CuGeAsSe(0001) (R3m) was studied in r²SCAN+rVV10, where its surface energy γ equals 0.52 J/m2.
YNi6Ge4(10-17) (R-3m) was studied in DFT-r2SCAN, where its surface energy γ equals 1.08 J/m2.